Calculations on electron carriers in NaYMgWO6 [P2_1] with r²SCAN + spin-orbit coupling (remark: The electrons are so heavy that they may hop rather than move in bands, which the calculation assumes) yield a thermopower at 600 K for a doping level of 1e+18 cm⁻³ of -797 uV/K, a thermopower at 600 K for a doping level of 1e+19 cm⁻³ of -598 uV/K, a thermopower at 600 K for a doping level of 1e+20 cm⁻³ of -401 uV/K and a thermopower at 600 K for a doping level of 1e+21 cm⁻³ of -208 uV/K.

With r2SCAN, we obtain for LaCo2B2 [I4/mmm] (remark: without LO-TO splitting) a highest phonon wavenumber at q = 0 (without LO–TO splitting) of 607 cm⁻¹.

Calculations on gamma-Zn3(PO4)2 (T/K = 300) with r2SCAN yield a median mean free path (MFP) of heat-conducting phonons of 5.3 nm, a median speed of heat-carrying phonons of 2.3 km/s and a median phonon lifetime (heat-carrying modes) of 2.1 ps.

Calculations on Si 2p3/2 in HfSiO4 [I4_1/amd] with HSE06 yield a BE relative to the VBM of 98.25 eV.

With r²SCAN+rVV10, we obtain for NiGeSe3 [C2/m] (at 300 K) a median v_g (heat carriers, lowest-κ direction) of 0.85 km/s and a median lifetime of the phonons responsible for heat conduction along the hardest heat-flow direction of 25 ps.

With r²SCAN+rVV10, we obtain for Re2O4Cl5 [P1] a lattice vibrational free energy at 50 K of 52 meV per atom, a lattice vibrational free energy at 100 K of 47 meV per atom, a lattice vibrational free energy at 200 K of 27 meV per atom, a lattice vibrational free energy at 298 K of -2 meV per atom, a lattice vibrational free energy at 600 K of -129 meV per atom and a lattice vibrational free energy at 1000 K of -354 meV per atom.

With r²SCAN+rVV10, we obtain for BaSrAgSb [F-43m] a lattice vibrational free energy at 50 K of 12 meV per atom, a lattice vibrational free energy at 100 K of 2 meV per atom, a lattice vibrational free energy at 200 K of -34 meV per atom, a lattice vibrational free energy at 298 K of -81 meV per atom, a lattice vibrational free energy at 600 K of -273 meV per atom and a lattice vibrational free energy at 1000 K of -587 meV per atom.

With r2SCAN, we obtain for La6TeO12 [R-3] (at 600 K) a κ_ph of 2.4 W/(m·K), a k_L (no isotope scattering) of 2.4 W/(m·K), a κ_lat (grain size 100 nm) of 1.9 W/(m·K), a phonon thermal diffusivity of 1.0 mm²/s, a volumetric heat capacity at constant volume of 2.43 MJ/(m³ K) and a heat-capacity-weighted anharmonic linewidth (% of frequency) of 4.5.

Calculations on Ga(IO3)3 [P63] with r2SCAN yield an α_e of 1.99, an e⁻ polaron binding energy of 120 meV, an electron polaron effective mass of 1.3 m₀ and an effective LO phonon energy ħω_LO of 59 meV.

With r²SCAN and PBEsol+U, we obtain for La4VOSe6 [P6_3mc] (remark: signs depend on the cell's orientation) a piezoelectric coefficient d15 of -6.1 pC/N, a piezoelectric coefficient d31 of 0.3 pC/N and a piezoelectric coefficient d33 of -2.1 pC/N.

Calculations on LiLuW2O8 [P2/c] (T/K = 600) with r2SCAN yield a median mean free path (MFP) of heat-conducting phonons of 3.5 nm, a median speed of heat-carrying phonons of 2.0 km/s and a median phonon lifetime (heat-carrying modes) of 2.0 ps.

With r2SCAN, we obtain for Zr4GaC2 [Cmcm] a lattice vibrational free energy at 50 K of 50 meV per atom, a lattice vibrational free energy at 100 K of 48 meV per atom, a lattice vibrational free energy at 200 K of 36 meV per atom, a lattice vibrational free energy at 298 K of 16 meV per atom, a lattice vibrational free energy at 600 K of -88 meV per atom and a lattice vibrational free energy at 1000 K of -282 meV per atom.

Calculations on Na2CuP [Cmcm] with r2SCAN yield a mean on-site interatomic force constant (IFC) for Na of 34 N/m, a mean on-site interatomic force constant (IFC) for Cu of 106 N/m and a mean on-site interatomic force constant (IFC) for P of 124 N/m.

With r2SCAN, we obtain for Sr2Cu(BO3)2 [C2/m] (T/K = 600) an upper cut-off frequency enclosing 50% of the integrated spectral thermal conductivity κ(ω) of 80 cm⁻¹ and an upper cut-off frequency enclosing 90% of the integrated spectral thermal conductivity κ(ω) of 303 cm⁻¹.

Calculations on D024 HfPt3 [P63/mmc] with r²SCAN + spin-orbit coupling (remark: The undoped crystal's own electrons and holes change the coefficient by 10 μV/K or more up to 10²⁰ per cm³ at 300 K, up to 10²¹ at 600 K and up to 10²¹ at 900 K, and the second set's often at heavier doping and lower temperature too. Those values, of which some even have their sign reversed, hang on the overlap, and on giving electrons and holes the same relaxation time. HSE06 gives these bands no gap) yield a σ_a/τ (undoped, 300 K) of 47 ×10¹⁸ per Ω m s, a σ_a/τ (undoped, 600 K) of 48 ×10¹⁸ per Ω m s, a σ_a/τ (undoped, 900 K) of 50 ×10¹⁸ per Ω m s, a relaxation-time-normalized electrical conductivity of the undoped crystal parallel to the c axis at room temperature of 91 ×10¹⁸ per Ω m s, a relaxation-time-normalized electrical conductivity of the undoped crystal parallel to the c axis at 600 K of 92 ×10¹⁸ per Ω m s and a relaxation-time-normalized electrical conductivity of the undoped crystal parallel to the c axis at 900 K of 98 ×10¹⁸ per Ω m s.

Calculations on U(BH4)4 [Cmcm] with r²SCAN+rVV10 (remark: has imaginary modes; without LO-TO splitting) yield a highest phonon wavenumber at q = 0 (without LO–TO splitting) of 2643 cm⁻¹.